transition-state theory with Eckart tunneling on r2SCAN-D4//ωB97X-D3(BJ) predicts that the insertion SiBr₄(g) + SiCl₂(g) → SiBr₃SiBrCl₂(g) (remark: the same calculation in ωB97M-V missed its lab check on rates; may be far slower at low pressure) has a log10 k at 100 °C (high-pressure limit, k in cm³ molecule⁻¹ s⁻¹) of -18.5, a log10 k at 200 °C (high-pressure limit, k in cm³ molecule⁻¹ s⁻¹) of -17.7, a log10 k at 300 °C (high-pressure limit, k in cm³ molecule⁻¹ s⁻¹) of -17.2 and a log10 k at 400 °C (high-pressure limit, k in cm³ molecule⁻¹ s⁻¹) of -16.8.

PBEsol gives interstitial P (Pᵢ) diffusion in zinc-blende aluminum arsenide (path: the lowest for long-range travel, charge +1) (remark: a rival form or path lies close; not checked against measurements) a lowest eigenvalue of the saddle-point elastic dipole tensor relative to the orientation-averaged ground state (positive for lattice expansion) of -3.8 eV, an intermediate principal value of the saddle-point elastic dipole tensor relative to the orientation-averaged ground state (positive = expansive) of -2.9 eV and a largest principal value of the saddle-point elastic dipole tensor relative to the orientationally averaged ground-state dipole tensor (positive for lattice expansion) of 7.1 eV.

HSE06 gives polar Pca2₁ Hf₀.₅Zr₀.₅O₂ with cation-site fractions of 6.25% Ga and 6.25% Ta (0 GPa, Hf₁₄Zr₁₄Ga₂Ta₂O₆₄ quasirandom supercell, single configuration, single domain, 1-axis on the long axis, 3-axis on the polarization vector as defined from cubic fluorite) (remark: not checked against measurements) a 33 component of the piezoelectric strain tensor d of -1.9 pm/V, a 31 component of the piezoelectric strain tensor d of -8.4 pm/V, a 32 component of the piezoelectric strain tensor d of -1.7 pm/V, a 15 component of the piezoelectric strain tensor d of -7.1 pm/V, a 24 component of the piezoelectric strain tensor d of 8.1 pm/V and an effective piezoelectric coefficient d33,f of a clamped film along c of -4.13 pm/V.

r2SCAN+rVV10//rev-vdW-DF2 predicts that CH₂CH(ads) → C₂H₂(ads) + H(ads) on the Ir(211) surface (remark: not checked against measurements) has a ΔE_rxn (species adsorbed separately) of -0.59 eV.